Computed values

gaseous Co(acac)(C4H6), name: (acetylacetonato)(butadiene)cobalt; ωB97X-D3(BJ); minimum center–ligand bond length r(Co–O): 1.908 Å; maximum Co–O distance (central atom to ligand): 1.998 Å; minimum center–ligand bond length r(Co–C): 2.082 Å; maximum Co–C distance (central atom to ligand): 2.161 Å; smallest C4H6-Co-O angle: 115 degrees; largest C4H6-Co-O angle: 149 degrees